Calculated properties

Task: estimate the TASK result for an O vacancy near the interface of monoclinic HfO2(001) on amorphous SiO2 (3.5 Å into monoclinic HfO2 from interface 2, site bonded to 3 Hf) (remark: one site in one model; the defect moves or rebonds away from this site; a nearby site is lower; a lower state of another sort isn't counted; the same calculation in HSE06 missed its lab check).
Answer: E(+2/+1) − Ev, m-HfO2 3.38 eV